Simulation summary

| Compound | Symmetry | System | Theory | Remark | IP [eV] |
|---|---|---|---|---|---|
| (010) Cu₂TeSe₃ surface | Cc, #9 | 5.7 Å slab | r2SCAN meta-GGA | - | 4.91 |
| (112̄0) GdZnPO surface | R3̄m, #166 | 5.8 Å slab | r2SCAN meta-GGA | - | 4.28 |
| Pt2SSe3 | P21/m | sheet, 1 layer | DFT-LDA | - | 5.96 |
| SnGeS₂Se₂ | P2₁/m, #11 | two-dimensional crystal, 4 monolayers | HSE06 hybrid DFT | - | 6.35 |
| (112̄0) OsTlO₃ surface | R3̄, #148 | 8.2 Å slab | GGA-PBEsol | - | 4.32 |
| (112̄0) TlSbTeO₆ surface | P312, #149 | 5.3 Å slab | r2SCAN meta-GGA | - | 6.90 |
| (010) Y₂Se₂Te surface | Immm, #71 | 8.4 Å slab | HSE06 hybrid DFT | - | 5.79 |
| (100) Rb₂N₃I surface | P4/mbm, #127 | 12.4 Å slab | HSE06 hybrid DFT | - | 6.02 |
| (100) TlInF₃ surface | I4/mmm, #139 | 8.6 Å slab | HSE06 hybrid DFT | - | 6.15 |
| (112̄0) LaYCu₂O₄ surface | P3̄m1, #164 | 5.5 Å slab | HISS+SOC | - | 4.86 |
| (110) Ga₂AsBi surface | I4̄2d, #122 | 19.1 Å slab | HSE12s+SOC | - | 4.42 |
| (101̄0) Pb₂CdSTe₂ surface | P3̄m1, #164 | 11.3 Å slab | r2SCAN meta-GGA | - | 4.69 |
| (112̄0) La₂Pt₂SbP surface | P3m1, #156 | 8.8 Å slab | GGA-PBEsol | - | 3.92 |
| (110) MnSn₄Te₅ surface | I4, #79 | 20.7 Å slab | HSE12s | not the ground state | 4.44 |
| (010) scandium aluminate surface | P2₁/m, #11 | 11.3 Å slab | r2SCAN+rVV10 | - | 5.64 |
| In4PSb3 | R3m | (11-20) surface, 6.7 Å film | GGA-PBEsol | - | 4.76 |